Calculated properties

## NbN (space group I4<sub>1</sub>md), -0.75% (001) biaxial strain
PBE results
lowest optical phonon at the zone centre (negative if imaginary): 217.6 cm⁻¹

## Nb<sub>6</sub>CN<sub>2</sub> (space group P-31m), P-31m configuration, 67% heteroatomic pairs
LDA results
remark: doubtful: it includes the strain energy of another functional's geometry
energy relative to the P312 order: 15.27 meV/atom

## Sr3NiRhO6 (space group R-3c)
PBE+U results
formation energy: -2.3 eV/atom

## Hg<sub>3</sub>S<sub>2</sub>Te (space group P3m1)
PBE results
lowest optical phonon at the zone centre (negative if imaginary): 17.58 cm⁻¹

## ordered GaP<sub>0.2</sub>As<sub>0.6</sub>Sb<sub>0.2</sub> (space group Cm)
r2SCAN results
formation energy: -0.4 eV/atom

## ordered GeS<sub>0.25</sub>Se<sub>0.5</sub>Te<sub>0.25</sub> (space group Pm), uniaxial [100] strain of -2%
rev-vdW-DF2 results
longest distance from S to its first shell of neighbours: 2.525 Å
mean transverse strain: 0.659 %

## NbTi<sub>3</sub>O<sub>8</sub> (space group P2/m)
PBE results
volume: 11 Å³/atom

## In4Se3S (space group P3m1)
optB88-vdW results
volume: 30 Å³/atom

## HgCdSb (space group F-43m), with the lattice vectors of AgCdSb
PBEsol results
mean distance to the nearest neighbour: 2.831 Å
mean distance from the Hg site to its 8 nearest neighbours: 2.831 Å

## Sc3GaN4 (space group C2/m)
HSE03 results
calculated smallest direct gap: 2.191 eV

## stannite Cu2HgSiTe4 (space group I-42m)
LDA results
volume: 27 Å³/atom

## ordered Sn<sub>0.5</sub>Ge<sub>0.5</sub> (space group P-6m2)
LAK results
density of states within about 0.2 eV of the Fermi level: 0.010 states/eV per atom

## WOs<sub>2</sub>Al (space group Fm-3m)
PBE results
density: 16.79 g/cm³
mean distance to the nearest neighbour: 2.668 Å
lattice constant a: 6.162 Å
mean distance from the Os site to its 8 nearest neighbours: 2.668 Å

## Mg<sub>14</sub>CuCoO<sub>16</sub> (space group P4/mmm)
HSE06 results
largest spin moment on one atom: 2.597 μB

## LiCuF<sub>2</sub> (space group P4/mmm)
PBE results
remark: doubtful
density of states within about 0.2 eV of the Fermi level: 0.162 states/eV per atom

## Nb<sub>3</sub>VC<sub>2</sub>N<sub>2</sub> (space group R3m)
optB86b-vdW results
density of states within about 0.2 eV of the Fermi level: 0.529 states/eV per atom